formula  symmetry  case  functional  remark  result
Sr2Ca2Sn3GeN4  Pm  -  hybrid DFT (HSE06)  -  atomic volume 19 A^3/atom
MnTe  #194  (0001)-plane biaxial strain: -1%  hybrid DFT (HSE06)  -  magnetic moment per atom 0.0 μ_B/atom
Pd2Cu13  #2  (001)-plane biaxial strain: +1.5%  DFT (r2SCAN)  -  atomic volume 12 A^3/atom
ordered Zr0.75Ti0.25Sb0.5As0.5  #156  P3m1 configuration, 20% heteroatomic pairs  DFT (r2SCAN)  -  mean density of states in a window of roughly ±0.4 eV centred on E_F 0.368 states/eV per atom
Ba2AuN  #166  -  DFT (PBEsol)  -  electron band mass 0.20 m₀
Fe4IrRhSi2  #115  -  DFT (PBEsol)  -  a 4.068 Å; length of lattice vector c 5.710 Å; ρ 10.10 g/cm^3; average nearest-neighbor distance ⟨d_NN⟩ 2.481 Å
Ga2Al2B3Sb7  R3m  -  DFT (r2SCAN)  -  ρ 5.251 g/cm^3; average nearest-neighbor distance ⟨d_NN⟩ 2.442 Å; a 4.078 Å; length of lattice vector c 71.00 Å; mean radius of the first coordination shell around the antimony site 2.507 Å
CaClI  #12  -  vdW-DF2  doubtful  m_h* (harmonic average over directions) 1.369 m₀
AlB3N3As  #6  -  r2SCAN+rVV10  -  ΔE_f -0.7 eV/atom
Dy2CuGa  P4/mmm  -1.5% uniaxial strain along [001]  hybrid DFT (HSE06)  not the ground state  calculated bandgap 0.0 eV
MgSn3PbSe5  Cm  +1% uniaxial strain along [001], other dimensions held  DFT (r2SCAN)  -  calculated bandgap 0.3 eV
GeC  R3m  on the lattice of SiC  DFT (PBEsol)  without LO-TO splitting  highest-frequency Γ mode without LO–TO splitting 906 cm⁻¹
CaMgIn2Al  #119  -  hybrid DFT (HSE06)  -  calculated bandgap 0.0 eV
NbMoCo10  #148  -  DFT (r2SCAN)  -  mean density of states in a window of roughly ±0.4 eV centred on E_F 0.962 states/eV per atom; spin polarization ratio near the Fermi energy -48.78 %; max. atomic spin moment m_s 1.544 μ_B
β-Li3TaO4  #15  -  DFT (r2SCAN)  doubtful  m_h* (harmonic average over directions) 1.872 m₀
OsO2F4  #169  -  r2SCAN+D3(BJ)  -  electron band mass 3.91 m₀
Sc2Pd3Ag  #99  -  SevenNet-0 (machine-learned potential)  -  lowest ω_opt(Γ) (< 0 if imaginary) 63.06 cm⁻¹
Zr2AgAuIn4  #38  -  MACE-MPA-0 (machine-learned potential)  -  ΔE_f -0.3 eV/atom
PdP2  #205  keeping the NiP2 lattice  PET-OMat-S (machine-learned potential)  -  Voigt–Reuss–Hill shear modulus 111.4 GPa; Young's modulus (Voigt–Reuss–Hill average) 297.0 GPa; second-order elastic constant C11 513.7 GPa; second-order elastic constant C12 188.8 GPa; second-order elastic constant C44 86.15 GPa; isotropic Poisson ratio (VRH) 0.333
C18H14O2Se2  #2  (001)-plane biaxial strain: +3%  r2SCAN+D3(BJ)  -  atomic volume 11 A^3/atom
SrAgBi  #187  -  hybrid DFT (HSE06)  -  mean density of states in a window of roughly ±0.2 eV centred on E_F 0.102 states/eV per atom; Voigt–Reuss–Hill shear modulus 19.95 GPa; Young's modulus (Voigt–Reuss–Hill average) 51.13 GPa; second-order elastic constant C11 92.73 GPa; second-order elastic constant C12 41.65 GPa; second-order elastic constant C13 9.32 GPa
Co2IrAl4  #166  -  WC  doubtful: it includes the strain energy of another functional's geometry  ΔE_f -0.6 eV/atom
CuGa2SbSe2  I-4m2  -  MS2  -  atomic volume 24 A^3/atom
C4H8N2O2Se  #2  -1.5% uniaxial deformation along [010]  rVV10  doubtful  m_h* (harmonic average over directions) 3.175 m₀